## a-Al$_{2}$O$_{3}$ surface covered with fluorine at 7.2 atoms/nm², reaction F* + MoCl5 → Cl* + MoFCl4, 1.11 nm² supercell
r2SCAN+rVV10 results
remark: one patch of a glass that a learned potential made; other bonds change too; the slab has a lower form
product-state length of the newly formed Cl–Al bond: 2.26 angstrom